First-principles data

* MoMnN2 (P6_3/mmc): r2SCAN meta-GGA density of states within about 0.2 eV of the Fermi level 0.314 states/eV per atom, largest spin moment on one atom 2.386 μB
* TiH2, (111)-oriented slab, about 10 Å thick, with Br for the outermost H: DFT (PBEsol) density of states within about 0.2 eV of the Fermi level 0.484 states/eV per atom
* SrZrAg2Ga2 (Imm2), (100) surface, 6.4 Å film: r2SCAN meta-GGA density of states within about 0.2 eV of the Fermi level 0.737 states/eV per atom
* WVGe2Si2 (P4/mmm): r2SCAN meta-GGA density of states within about 0.2 eV of the Fermi level 0.326 states/eV per atom
* MoSeTe (Pm), free-standing 2D crystal, 2 layers: PBE+D3(BJ) density of states within about 0.2 eV of the Fermi level 0.252 states/eV per atom
* (001) MoSi2-type Au2Al surface, 17.5 Å film: r2SCAN meta-GGA (remark: doubtful) density of states within about 0.2 eV of the Fermi level 0.242 states/eV per atom
* (110) Ga4CoTh surface (Cmcm), 4.0 Å film: r2SCAN meta-GGA (remark: doubtful) density of states within about 0.2 eV of the Fermi level 0.472 states/eV per atom
* HfSrTe6 (Amm2), free-standing 2D crystal, 2 layers: r²SCAN+D3(BJ)-ATM density of states within about 0.2 eV of the Fermi level 0.333 states/eV per atom
* 1T-CrTe2: PW91 density of states within about 0.2 eV of the Fermi level 0.467 states/eV per atom, mean Fermi velocity 5.650 10⁵ m/s, spin polarisation near the Fermi level 43.22 %, largest spin moment on one atom 3.195 μB
* GeSiCSn (R3m), (11-20) surface, 5.6 Å film: WC density of states within about 0.2 eV of the Fermi level 0.421 states/eV per atom
* (110) NiPt2Fe surface (Pmmm), 8.6 Å film: DFT (PBEsol) density of states within about 0.2 eV of the Fermi level 1.112 states/eV per atom, spin polarisation near the Fermi level -46.26 %, largest spin moment on one atom 3.094 μB
* (101) Co2B surface (I4/mcm), 6.4 Å film: DFT-LDA density of states within about 0.2 eV of the Fermi level 1.299 states/eV per atom, spin polarisation near the Fermi level -57.02 %, largest spin moment on one atom 1.108 μB